DFT results

The (110) surface of orthorhombic MgGeN2 (Pna21) (ending in MgN over Mg, from the bulk band edges) was studied in r2SCAN, where its valence band maximum below the vacuum level equals 5.44 eV.
Within HSE06, a (100)-oriented SnCr2TeO8 surface (Cmmm, #65) (2 O termination above Cr2SnTeO4, from the bulk band edges) is found to have a valence band maximum below the vacuum level of 7.21 eV.
Within r2SCAN, a (101)-oriented SnIn2ZnP4 surface (I-42m, #121) (a half layer of Zn termination above P, from the bulk band edges) is found to have a valence band maximum below the vacuum level of 5.31 eV.
Within HSE06, a (31-1)-oriented HfCu2Sr2S5 surface (C2/m, #12) (Cu termination above SrS, from the bulk band edges) is found to have a valence band maximum below the vacuum level of 4.46 eV.
a (11-20)-oriented TiCaTeO6 surface (P312, #149) (2 O termination above O, from the bulk band edges) was studied in HSE06, where its valence band maximum below the vacuum level equals 8.78 eV.
a (001)-oriented TiAgF6 surface (P-1, #2) (a half layer of Ag termination above 2 F, from the bulk band edges) was studied in HSE06, where its valence band maximum below the vacuum level equals 10.71 eV.
a (010)-oriented Mo2La5O12 surface (P1, #1) (2 La termination above 4 O, from the bulk band edges) was studied in HSE06, where its valence band maximum below the vacuum level equals 2.34 eV.
a (10-11)-oriented DyNaSe2 surface (R-3m, #166) (a half layer of Na termination above Se, from the bulk band edges) was studied in HSE06 (remark: 4f levels left out), where its valence band maximum below the vacuum level equals 5.46 eV.
Within r2SCAN, a (110)-oriented Y5La11O24 surface (C2, #5) (LaO2 termination above Y2O, from the bulk band edges) is found to have a valence band maximum below the vacuum level of 4.64 eV.
Within HSE06, the (20-1) surface of Sc2Si9B36C (Cm) (ending in half a plane of Sc over Si, from the bulk band edges) is found to have a valence band maximum below the vacuum level of 5.51 eV.
Within r2SCAN+U, a (01-12)-oriented VTa2Ba3O9 surface (P-3m1, #164) (a half layer of O termination above BaTaO, from the bulk band edges) is found to have a valence band maximum below the vacuum level of 2.96 eV.
The (100) surface of ScGaO3 (C2/c) (ending in Ga over O, from the bulk band edges) was studied in HSE06, where its valence band maximum below the vacuum level equals 8.77 eV.
Within r2SCAN, a (10-1)-oriented Ag3PO4 surface (C2/c, #15) (a half layer of Ag termination above O, from the bulk band edges) is found to have a valence band maximum below the vacuum level of 5.24 eV.
a (101)-oriented C11H18CdO10 surface (P-1, #2) (H (out of H3O) termination above H2O (out of H3O) and O, from the bulk band edges) was studied in r2SCAN+rVV10, where its valence band maximum below the vacuum level equals 5.53 eV.
a (021)-oriented C6H5Br3Se surface (C2/c, #15) (H (out of HBr) termination above a half layer of C2H2Br2, H, C, C, Br (out of HBr) and H, from the bulk band edges) was studied in HSE06, where its valence band maximum below the vacuum level equals 6.86 eV.
Within HSE06, a (100)-oriented BaTeF6 surface (Fdd2, #43) (F termination above F and Ba, from the bulk band edges) is found to have a valence band maximum below the vacuum level of 8.65 eV.
a (20-1)-oriented RbSb2 surface (C2/m, #12) (Rb termination above Sb, from the bulk band edges) was studied in r2SCAN+rVV10, where its valence band maximum below the vacuum level equals 2.80 eV.
Within HSE06, a (10-1)-oriented C5H10CuO6 surface (P21, #4) (H (out of H3O4) termination above H2O4 (out of H3O4) and H, from the bulk band edges) is found to have a valence band maximum below the vacuum level of 7.00 eV.
The (001) surface of Ba2Cu2ThS5 (C2/m) (ending in half a plane of S over BaS, from the bulk band edges) was studied in HSE06, where its valence band maximum below the vacuum level equals 6.40 eV.
Within HSE06, a (10-10)-oriented α-Zr2N2S surface (a half layer of S termination above ZrN, from the bulk band edges) is found to have a valence band maximum below the vacuum level of 6.07 eV.
a (11-20)-oriented CuSiAsS surface (R3m, #160) (CuSiAsS termination above CuSiAsS, from the bulk band edges) was studied in HSE06, where its valence band maximum below the vacuum level equals 5.14 eV.
a (010)-oriented Ba2Sb3 surface (P21/c, #14) (Sb termination above Sb (out of BaSb), Ba (out of BaSb) and Sb, from the bulk band edges) was studied in HSE06, where its valence band maximum below the vacuum level equals 3.72 eV.
Within HSE06, a (001)-oriented IrBa2O5 surface (Pnma, #62) (Ba termination above O, from the bulk band edges) is found to have a valence band maximum below the vacuum level of 4.37 eV.
The (110) surface of ZnBeSi2N4 (I-4) (ending in N over BeSi, from the bulk band edges) was studied in r2SCAN, where its valence band maximum below the vacuum level equals 7.09 eV.